Computed values

Nb₂CuKO₆ (R32) was studied in PW91, where its average electron effective mass equals 0.48 mₑ. Within rev-vdW-DF2, a freestanding sheet of ordered SnS₀.₅Se₀.₅ (Pmc2₁) (1-layer) is found to have an average electron effective mass of 0.18 mₑ. Within PBE, CuSc₃S₃TeSe (P-6) (remark: doubtful) is found to have an average electron effective mass of 1.44 mₑ. A freestanding sheet of ordered SnS₁.₅Se₀.₅ (Cm) (2-layer stack) was studied in r²SCAN+D3(BJ) (remark: doubtful), where its average electron effective mass equals 0.38 mₑ. ordered In₀.₅Ga₁.₅BP₃ (C2) was studied in PBEsol, where its average electron effective mass equals 0.48 mₑ. ordered Hf₂.₅Zr₀.₅SiO₈ (I-4m2) was studied in r2SCAN, where its average electron effective mass equals 2.37 mₑ. Within LDA, SnRbCsBrCl₅ (Imm2) is found to have an average electron effective mass of 0.36 mₑ. Within GLLB-SC, ordered Sn₀.₇₅Ge₀.₂₅SSe (P3m1) is found to have an average electron effective mass of 0.51 mₑ. Within rev-vdW-DF2, a freestanding sheet of ordered W₀.₂₅Mo₀.₇₅O₃ (Cm) (1-layer) is found to have an average electron effective mass of 0.30 mₑ. Within WC, ordered Mg₀.₂₅Cd₀.₂₅Zn₀.₅Se₀.₂₅Te₀.₇₅ (Pm) is found to have an average electron effective mass of 0.10 mₑ. Within PBE, a freestanding sheet of BiSb₃Se₂Te₄ is found to have an average electron effective mass of 0.10 mₑ. ordered Sn₀.₂₅Si₀.₇₅C (P-43m) was studied in r2SCAN, where its average electron effective mass equals 0.50 mₑ. Within PW91, YScInN3 (Imm2) is found to have an average electron effective mass of 0.39 mₑ. ordered Mg₀.₂₅Zn₀.₇₅Se (P-43m) was studied in PBEsol, where its average electron effective mass equals 0.11 mₑ. ordered Mo₀.₅W₀.₅Se₀.₅Te₁.₅ (Pmm2) was studied in rev-vdW-DF2, where its average electron effective mass equals 0.55 mₑ. Within PBE, a sheet of rhombohedral GeSe (R3m) (2 layers) is found to have an average electron effective mass of 0.32 mₑ. Within PBEsol, Ta₂ScYO₈ (P2) (remark: doubtful) is found to have an average electron effective mass of 1.75 mₑ. Within PBE+D3(BJ), a freestanding sheet of BiSbSTe₂ (R3m) (3-layer stack) (remark: doubtful: the gap is so narrow that the bands may be inverted) is found to have an average electron effective mass of 0.13 mₑ. ordered In₀.₅Ga₀.₅S₀.₅Se₀.₅ (R3m) was studied in PBE+D3, where its average electron effective mass equals 0.12 mₑ. Al₂LuLaO₆ (R3) was studied in vdW-DF-C09, where its average electron effective mass equals 2.18 mₑ. Within LDA, β-quartz GeO₂ is found to have an average electron effective mass of 0.39 mₑ. A freestanding sheet of ordered InTe₀.₅Se₀.₅ (P6₃mc) (2-layer stack) was studied in LDA, where its average electron effective mass equals 0.14 mₑ. NbScSrBaO₆ (P4/nmm) was studied in LDA (remark: doubtful), where its average electron effective mass equals 0.41 mₑ. Pt₃Ti₃Ge₂Si (P3m1) was studied in PBEsol, where its average electron effective mass equals 0.54 mₑ.